DFT results

When NaLiS3 in Cmc21, No. 36 is calculated with MACE-MPA-0 (machine-learned potential) (remark: doubtful: the cell and its end members may not have kept one structure), the energy relative to the composition-weighted average of Na2S3 and Li2S3 in their Cmc21 forms is -11.75 meV per atom.